Calculated properties

| Compound | Case | Functional | Remark | ΔE$_{B}$(Zn 1s, initial state) with respect to the pristine-film Zn average [eV] | Zn 1s binding energy shift without final-state effects, relative to the same atom in the absence of the defect [eV] |
|---|---|---|---|---|---|
| a-InZnO (In:Zn = 1:5) | Zn atom (bonded to 4 O; 2.93 Å from the defect) at interstitial H (charge -1; as H on metal; nearest metals Zn at 1.7 Å, Zn at 1.7 Å, Zn at 2.9 Å, Zn at 3.1 Å and Zn at 3.2 Å) | r2SCAN | not checked against measurements; a learned potential made the glass; usually not the lowest form at this charge; without the cell's charged background, about 0.2 eV higher per unit of positive charge; with the core hole its sign may differ | -0.37 | 0.04 |
| a-InZnO (In:Zn = 1:3) | Zn atom (neighbours O at 1.84, 1.86 and 1.95 Å; nearest metal Zn at 2.91 Å; 2.44 Å from the defect) at interstitial H (charge +1; as a hydroxyl; nearest metals Zn at 2.3 Å, Zn at 2.4 Å, In at 2.6 Å, In at 2.8 Å and In at 2.9 Å) | r2SCAN | not checked against measurements; a learned potential made the glass; without the cell's charged background, about 0.2 eV higher per unit of positive charge; with the core hole its sign may differ | 0.93 | 0.63 |
| a-InZnO (In:Zn = 1:1) | Zn atom (bonded to 4 O; 3.70 Å from the defect) at interstitial H (charge -1; as a hydroxyl; nearest metals Zn at 2.6 Å, Zn at 2.6 Å, In at 2.7 Å, In at 2.7 Å and Zn at 3.0 Å) | r2SCAN | not checked against measurements; a learned potential made the glass; it may ionize in a larger cell; metals trap two of the electrons, and in HSE06 such forms are almost never as stable as charge +1; includes a lasting rearrangement of the glass; without the cell's charged background, about 0.2 eV higher per unit of positive charge; with the core hole its sign may differ | -0.05 | -0.01 |
| amorphous 1:2:1 indium-gallium-zinc oxide | Zn atom (neighbours O at 1.92, 1.95 and 2.02 Å; H at 1.80 and 1.89 Å; nearest metal Ga at 3.11 Å; 1.79 Å from the defect) at an O vacancy holding two H (charge 0; as two H on metals; the missing O was bonded to 1 In, 1 Ga and 1 Zn; nearest metals Zn at 1.8 Å, Ga at 2.1 Å, In at 2.6 Å, Ga at 3.1 Å and Ga at 3.2 Å) | r2SCAN | not checked against measurements; a learned potential made the glass; with the core hole its sign may differ | 0.33 | 0.78 |
| amorphous Ga-Zn oxide (Ga:Zn = 1:1) | Zn atom (bonded to 4 O; 3.76 Å from the defect) at an O vacancy (charge 0; the missing O was bonded to 3 Ga; nearest metals Ga at 1.5 Å, Ga at 1.9 Å, Ga at 2.1 Å, Zn at 3.2 Å and Zn at 3.6 Å) | r2SCAN | not checked against measurements; a learned potential made the glass; includes a lasting rearrangement of the glass; with the core hole its sign may differ | 0.26 | 0.17 |
| a-GaZnO (Ga:Zn = 1:2) | Zn atom (bonded to 4 O; 3.68 Å from the defect) at an O vacancy holding one H (charge -1; as H on metal; the missing O was bonded to 3 Ga; nearest metals Ga at 1.5 Å, Ga at 1.9 Å, Ga at 2.0 Å, Zn at 2.5 Å and Zn at 3.4 Å) | r2SCAN | not checked against measurements; a learned potential made the glass; it may ionize in a larger cell; metals trap two of the electrons, and in HSE06 such forms are almost never as stable as charge +1; without the cell's charged background, about 0.2 eV higher per unit of positive charge; with the core hole its sign may differ | -0.25 | -0.06 |
| amorphous Ga-Zn oxide (Ga:Zn = 5:1) | Zn atom (bonded to 4 O; 3.97 Å from the defect) at an O vacancy holding two H (charge +2; as one H on metal and a hydroxyl; the missing O was bonded to 2 Ga and 1 Zn; nearest metals Ga at 1.8 Å, Ga at 2.1 Å, Zn at 2.5 Å, Ga at 2.9 Å and Ga at 3.1 Å) | r2SCAN | not checked against measurements; a learned potential made the glass; without the cell's charged background, about 0.2 eV higher per unit of positive charge; with the core hole its sign may differ | 0.42 | 0.08 |
| amorphous Ga-Zn oxide (Ga:Zn = 1:5) | Zn atom (bonded to 4 O; 3.73 Å from the defect) at interstitial H (charge -1; as a hydroxyl; nearest metals Ga at 2.4 Å, Zn at 2.6 Å, Zn at 2.7 Å, Zn at 2.8 Å and Zn at 2.8 Å) | r2SCAN | not checked against measurements; a learned potential made the glass; metals trap two of the electrons, and in HSE06 such forms are almost never as stable as charge +1; includes a lasting rearrangement of the glass; without the cell's charged background, about 0.2 eV higher per unit of positive charge; with the core hole its sign may differ | 0.21 | 0.02 |
| amorphous In-Ga-Zn oxide (In:Ga:Zn = 1:1:2) | Zn atom (bonded to 5 O; 3.57 Å from the defect) at an O vacancy (charge +2; the missing O was bonded to 2 In and 2 Zn; nearest metals Zn at 1.8 Å, In at 2.3 Å, In at 2.3 Å, Zn at 2.8 Å and Ga at 3.3 Å) | r2SCAN | not checked against measurements; a learned potential made the glass; without the cell's charged background, about 0.2 eV higher per unit of positive charge; with the core hole its sign may differ | 0.35 | 0.17 |
| amorphous 3:1:1 indium-gallium-zinc oxide | Zn atom (bonded to 6 O; 3.75 Å from the defect) at interstitial H (charge -1; as H on metal; nearest metals Zn at 1.7 Å, In at 1.8 Å, Zn at 2.8 Å, Ga at 3.1 Å and In at 3.2 Å) | r2SCAN | not checked against measurements; a learned potential made the glass; usually not the lowest form at this charge; without the cell's charged background, about 0.2 eV higher per unit of positive charge; with the core hole its sign may differ | -0.04 | 0.07 |
| a-GaZnO (Ga:Zn = 2:1) | Zn atom (bonded to 4 O; 3.87 Å from the defect) at interstitial H (charge +1; as a hydroxyl; nearest metals Ga at 2.4 Å, Zn at 2.5 Å, Ga at 2.5 Å, Ga at 2.6 Å and Zn at 3.3 Å) | r2SCAN | not checked against measurements; a learned potential made the glass; without the cell's charged background, about 0.2 eV higher per unit of positive charge; with the core hole its sign may differ | -0.12 | 0.05 |
| amorphous In-Ga-Zn oxide (In:Ga:Zn = 1:3:2) | Zn atom (bonded to 5 O; 3.40 Å from the defect) at interstitial H (charge -1; as H on metal; nearest metals Ga at 1.8 Å, In at 2.1 Å, Ga at 2.5 Å, Zn at 2.6 Å and Ga at 2.6 Å) | r2SCAN | not checked against measurements; a learned potential made the glass; usually not the lowest form at this charge; without the cell's charged background, about 0.2 eV higher per unit of positive charge; with the core hole its sign may differ | -0.33 | -0.25 |
| amorphous 1:3:6 indium-gallium-zinc oxide | Zn atom (bonded to 4 O and 1 H; to 4 O without the defect; 1.84 Å from the defect) at an O vacancy with one H 3.7 Å away (charge -1; as H on metal; the missing O was bonded to 1 Ga and 3 Zn; the metals nearest to the vacant site are Ga at 1.3 Å, Ga at 1.7 Å, Zn at 2.3 Å, Zn at 3.3 Å and Zn at 3.4 Å) | r2SCAN | not checked against measurements; a learned potential made the glass; metals trap two of the electrons, and in HSE06 such forms are almost never as stable as charge +1; without the cell's charged background, about 0.2 eV higher per unit of positive charge; with the core hole its sign may differ | 0.18 | 0.14 |
| amorphous 4:1:1 indium-gallium-zinc oxide | Zn atom (bonded to 4 O; 3.94 Å from the defect) at an O vacancy (charge 0; the missing O was bonded to 2 In and 1 Ga; nearest metals Ga at 1.6 Å, In at 1.8 Å, In at 2.5 Å, In at 3.3 Å and In at 3.5 Å) | r2SCAN | not checked against measurements; a learned potential made the glass; with the core hole its sign may differ | -0.13 | -0.03 |
| amorphous In-Zn oxide (In:Zn = 5:1) | Zn atom (bonded to 4 O; 3.00 Å from the defect) at an O vacancy holding two H (charge 0; as two H on metals; the missing O was bonded to 3 In; nearest metals In at 2.0 Å, In at 2.1 Å, In at 2.2 Å, In at 3.3 Å and Zn at 3.3 Å) | r2SCAN | not checked against measurements; a learned potential made the glass; with the core hole its sign may differ | 0.35 | 0.30 |
| amorphous 2:1:2 indium-gallium-zinc oxide | Zn atom (bonded to 4 O; 2.67 Å from the defect) at an O vacancy holding two H (charge +2; as one H on metal and a hydroxyl; the missing O was bonded to 2 In and 1 Zn; nearest metals In at 1.8 Å, Zn at 2.5 Å, Zn at 2.7 Å, In at 2.8 Å and Zn at 3.2 Å) | r2SCAN | not checked against measurements; a learned potential made the glass; the structure isn't a minimum in HSE06; includes a lasting rearrangement of the glass; without the cell's charged background, about 0.2 eV higher per unit of positive charge; with the core hole its sign may differ | 0.34 | 0.08 |
| amorphous In-Ga-Zn oxide (In:Ga:Zn = 3:2:1) | Zn atom (bonded to 3 O and 1 H; to 4 O without the defect; 1.82 Å from the defect) at an O vacancy holding two H (charge +2; as one H on metal and a hydroxyl; the missing O was bonded to 2 In, 1 Ga and 1 Zn; nearest metals Zn at 1.8 Å, Ga at 1.9 Å, In at 2.8 Å, In at 2.8 Å and In at 3.2 Å) | r2SCAN | not checked against measurements; a learned potential made the glass; without the cell's charged background, about 0.2 eV higher per unit of positive charge; with the core hole its sign may differ | 1.01 | 0.87 |
| amorphous 2:3:1 indium-gallium-zinc oxide | Zn atom (bonded to 5 O; to 4 O without the defect; 2.61 Å from the defect) at interstitial H (charge +1; as a hydroxyl; nearest metals Ga at 2.5 Å, Zn at 2.6 Å, Zn at 2.8 Å, In at 2.9 Å and In at 2.9 Å) | r2SCAN | not checked against measurements; a learned potential made the glass; without the cell's charged background, about 0.2 eV higher per unit of positive charge; with the core hole its sign may differ | 0.24 | 0.21 |
| amorphous 1:4:1 indium-gallium-zinc oxide | Zn atom (bonded to 4 O; 2.09 Å from the defect) at an O vacancy (charge +2; the missing O was bonded to 2 Ga and 1 Zn; nearest metals Ga at 1.9 Å, Zn at 2.1 Å, Ga at 2.6 Å, Ga at 3.4 Å and Ga at 3.4 Å) | r2SCAN | not checked against measurements; a learned potential made the glass; includes a lasting rearrangement of the glass; without the cell's charged background, about 0.2 eV higher per unit of positive charge; with the core hole its sign may differ | 0.22 | 0.34 |
| a-InZnO (In:Zn = 1:2) | Zn atom (bonded to 3 O; 3.20 Å from the defect) at an O vacancy holding one H (charge -1; as H on metal; the missing O was bonded to 1 In and 3 Zn; nearest metals Zn at 1.9 Å, Zn at 2.1 Å, In at 2.3 Å, Zn at 2.4 Å and Zn at 2.8 Å) | r2SCAN | not checked against measurements; a learned potential made the glass; it may ionize in a larger cell; metals trap two of the electrons, and in HSE06 such forms are almost never as stable as charge +1; without the cell's charged background, about 0.2 eV higher per unit of positive charge; with the core hole its sign may differ | 0.97 | 0.02 |
| amorphous InGaZnO4 (cooled at 3 K/ps) | Zn atom (bonded to 3 O; 2.45 Å from the defect) at interstitial H (charge -1; as a hydroxyl; nearest metals Zn at 2.5 Å, In at 2.5 Å, Zn at 2.5 Å, In at 2.6 Å and Zn at 2.6 Å) | r2SCAN | not checked against measurements; a learned potential made the glass; it may ionize in a larger cell; metals trap two of the electrons, and in HSE06 such forms are almost never as stable as charge +1; includes a lasting rearrangement of the glass; without the cell's charged background, about 0.2 eV higher per unit of positive charge; with the core hole its sign may differ | 0.29 | -0.50 |
| amorphous 3:1:2 indium-gallium-zinc oxide | Zn atom (bonded to 4 O; 3.38 Å from the defect) at an O vacancy holding two H (charge 0; as two H on metals; the missing O was bonded to 1 In and 2 Zn; nearest metals Zn at 2.0 Å, In at 2.0 Å, Zn at 2.3 Å, In at 3.2 Å and Ga at 3.5 Å) | r2SCAN | not checked against measurements; a learned potential made the glass; with the core hole its sign may differ | 0.06 | 0.01 |